DFT results

ordered MgS0.5Te0.5 (space group Cm) was studied in WC (remark: doubtful: it includes the strain energy of another functional's geometry), where its energy relative to the I-42d order equals 39.69 meV/atom.